DFT results

Crystal & Space group & System & Method & RMS displacement of Zn along one axis at 298 K (r2SCAN) [Å] \\
\hline
YbZnSn & #186 & element: Zn & r2SCAN, harmonic & 0.109 \\